We ran the study of adsorption in HSE06 (starting from r²SCAN's structures) on the K<sub>2</sub>MgSnO<sub>4</sub>(100) surface (I-4) and found that its E<sub>ad</sub> of H using HSE06 is 0.26 eV.
We ran r²SCAN+rVV10 on the PbTi<sub>2</sub>O<sub>6</sub>(311) surface (Pbcn) (remark: about 0.6 eV less on a face of like energy) and found that its VBM depth below vacuum (semi-local functional) is 7.81 eV and its electron affinity at the semilocal level is 5.51 eV.
We ran r²SCAN+rVV10 on RbAgSiTe<sub>3</sub> (C2/m) and found that its ρ is 4.65 g/cm^3 and its crystal binding energy relative to isolated atoms is 3.14 eV per atom.
When NaCo₃Ge₄ (R-3m) is calculated with r2SCAN meta-GGA, the ΔE<sub>f</sub> is -0.03 eV per atom.
We ran G0W0 with spin-orbit coupling on PbBe<sub>2</sub>Si<sub>2</sub>O<sub>7</sub> (Pmn2<sub>1</sub>) and found that its calculated energy gap is 6.12 eV.
We ran r2SCAN meta-GGA on CaZrSb<sub>2</sub> (R-3m) and found that its incompressibility is 59 GPa.
We ran r2SCAN meta-GGA on Hf<sub>2</sub>ZrN (Cmmm) and found that its atomic volume is 17.6 Å^3/atom.
When hydrogen in an interstitial position (H<sub>i</sub>) in LuZnAsO (R-3m) is calculated with a hydrogen-like model (on r²SCAN's band mass) (remark: a hydrogen-like estimate), the acceptor ionization energy is 0.02 eV and the deepest defect energy level (above the VBM or below the CBM, whichever is closer) is 0.02 eV.
When TiFeB<sub>6</sub> (Pmn2<sub>1</sub>) is calculated with r2SCAN meta-GGA, the atomic volume is 7.7 Å^3/atom.
We ran r²SCANh on Mg4CdO5 (P21/m) and found that its atomic volume is 11.9 Å^3/atom.
When KLiBa<sub>7</sub>Al<sub>12</sub>O<sub>24</sub>Te (R3m) is calculated with r2SCAN meta-GGA, the net magnetic moment μ is 0.00 μB per atom.
When CaFe<sub>4</sub>Ga<sub>2</sub> (P4<sub>2</sub>/mnm) is calculated with r2SCAN meta-GGA, the net magnetic moment μ is 1.44 μB per atom.
We ran r2SCAN meta-GGA on HfBeGe (P6<sub>3</sub>/mmc) and found that its ΔE<sub>f</sub> is -0.58 eV per atom.
When Mg<sub>3</sub>Ag<sub>5</sub> (Cmmm) is calculated with r2SCAN meta-GGA, the net magnetic moment μ is 0.00 μB per atom.
When Na<sub>4</sub>PbMgIn<sub>2</sub>Se<sub>2</sub>S<sub>6</sub> (P2/m) is calculated with r2SCAN meta-GGA, the incompressibility is 47 GPa.
We ran r2SCAN meta-GGA on PdReN<sub>2</sub> (P6<sub>3</sub>/mmc) and found that its incompressibility is 291 GPa.